Task: estimate the LAK result for In2CdO4 (I4/mmm) (at 4 GPa).
Answer: electronic DOS in a window of about ±0.2 eV centered on the Fermi energy 0.076 states/eV per atom

Task: estimate the rev-vdW-DF2 result for Ge2Si3C3Sn2 (P3m1) (+1.5% biaxial strain in the (0001) plane, other dimensions held).
Answer: electronic DOS in a window of about ±0.2 eV centered on the Fermi energy 0.165 states/eV per atom, E_strained − E_unstrained 5.050 meV/atom and average in-plane normal stress (+ tensile, − compressive) 3.319 GPa

Task: estimate the vdW-DF-cx result for tetragonal titanium tungsten chromium carbide TiWCr2C2 (P4mm, #99) (-1.5% uniaxial strain along [110]).
Answer: electronic DOS in a window of about ±0.2 eV centered on the Fermi energy 0.599 states/eV per atom

Q: What does rVV10 give for orthorhombic palladium platinum germanide PdPt5Ge3 (Amm2, #38)?
A: The electronic DOS in a window of about ±0.2 eV centered on the Fermi energy is 0.215 states/eV per atom.

Q: What does PBE give for tetragonal Ge1 V1 W1 (I4mm, #107)?
A: The electronic DOS in a window of about ±0.2 eV centered on the Fermi energy is 0.953 states/eV per atom and the mean carrier speed at the Fermi energy is 3.295 10⁵ m/s.

Task: estimate the PBE result for orthorhombic titanium tantalum hafnium silicide Ti2TaHfSi4 (Pmmm, #47) (+2% biaxial strain in the (001) plane).
Answer: electronic DOS in a window of about ±0.2 eV centered on the Fermi energy 0.570 states/eV per atom, E_strained − E_unstrained 5.462 meV/atom and average in-plane normal stress (+ tensile, − compressive) 2.877 GPa

Q: What does LDA give for monoclinic PdNiZnAg intermetallic (Cm, #8) (on the lattice of PdNiAuAg)?
A: The electronic DOS in a window of about ±0.2 eV centered on the Fermi energy is 0.676 states/eV per atom and the mean carrier speed at the Fermi energy is 4.072 10⁵ m/s.

Q: What does PBE give for Cd3Sn2Se2Te3 (I4mm) (at 2 GPa)?
A: The electronic DOS in a window of about ±0.2 eV centered on the Fermi energy is 0.205 states/eV per atom.